[optB86b-vdW] bilayer of α-In2Se3-type In2Te3 (fourfold side up) on α-In2Se3-type In2Te3 (fourfold side down) in AbBcA BcAaB stacking, stacking order: bottom → top, anions: uppercase (remark: not checked against measurements; a layer's own planes slip at some shifts, so it may keep its form only by symmetry): interlayer shear mode (SM) frequency for rigid layers = 15.1 cm^-1, ω_LBM (rigid layers) = 18.6 cm^-1
[rev-vdW-DF2] a bilayer of GaSe-type In2SSe (S-In-In-Se from the bottom) on GaSe-type In2SSe (Se-In-In-S from the bottom) in AbbA BaaB stacking, sites lettered from the bottom, anions in capitals (remark: not checked against measurements): interlayer shear mode (SM) frequency for rigid layers = 14.0 cm^-1, ω_LBM (rigid layers) = 26.0 cm^-1